Simulation summary

Calculations on a Si atom (in CH3Cl2Si; bonded to C and 2 Cl, and to Ru of the surface) of reacted SiMeCl3 (split into CH3Cl2Si (on Ru) and Cl (on Ru)) on bare Ru(0001) surface (coverage 0.99 per nm²) with RPBE ΔSCF on r2SCAN+rVV10 geometries (remark: not checked against measurements; other products may be lower) yield a core-level Si 2p3/2 binding-energy shift (relative to Si bonded to C and 3 Cl in gaseous SiMeCl3, after adding the adsorbate-free surface's work function) of -3.24 eV.